Computed values

bond cleavage in CH3OH* yielding CH2OH* and H* on the (111) facet of Rh after preadsorption of 1.9 C5H4Et per nm² (A = 1.57 nm²) was studied in RPBE//rev-vdW-DF2, where its activation energy from the adsorbed reactant equals 1.19 eV, its activation energy of the reverse reaction from the separately adsorbed products equals 0.94 eV and its transition-state energy relative to the gas-phase reactant equals 1.21 eV.
the reaction AlH3(N(CH3)3)* → AlH2(N(CH3)3)* + H* on Mo(110) precovered with 14.3 Al per nm² (1.12 nm² cell) was studied in r2SCAN+rVV10//rev-vdW-DF2 (remark: the same calculation in rev-vdW-DF2 missed its lab check on clean surfaces' barriers), where its activation energy from the adsorbed reactant equals 0.51 eV, its transition-state energy relative to the gas-phase reactant equals -1.63 eV and its change in apparent activation energy relative to the clean surface, both measured from the gas phase equals 2.26 eV.